DFT results

Crystal	Space group	System	Functional	r²SCAN+U Boltzmann transport lattice thermal conductivity κ_lat along [001] at 300 K [W m-1 K-1]
Lu7BiMo4O24	P2	temperature: 300	r2SCAN+U	2.12